DFT results

CaBe2CS (P3m1), (11-20) surface, 6.9 Å film by PET-OMat-S (machine-learned potential) → surface energy 0.58 J/m²
TiMoS$_2$Se$_2$ (P3m1, #156), neutral Mo monovacancy (V$_{Mo}$), 24-atom host supercell by PBE+D3(BJ) → mean outward shift of the defect site's first shell of neighbours 0.027 Å, largest shift of a host atom 0.437 Å
YAgSi (P-62m, #189), (10-10) surface plane, 12.0-Å-thick slab by PBEsol (remark: doubtful) → density of states within about 0.2 eV of the Fermi level 0.275 states/eV per atom
PtNiGeSi (Pmn21), (100) surface, 5.2 Å film by PBE → density of states within about 0.2 eV of the Fermi level 0.460 states/eV per atom
Sc$_2$InAl$_2$N$_5$ (R-3m, #166) by PBE → lattice constant a 3.104 Å, lattice constant c 38.10 Å
Mg2HfGeO6 (Cm) by PBEsol (remark: doubtful: the cell and its end members may not have kept one structure) → energy of mixing from MgGeO3 and MgHfO3 in the C2/m structure 40.33 meV/atom
SiSSe, isolated sheet by PBE (remark: doubtful) → electron affinity 5.32 eV
Ga$_2$TeSe (R3m, #160), isolated sheet, 1 layer thick by PBE+D3(BJ) (remark: doubtful) → electron affinity 3.82 eV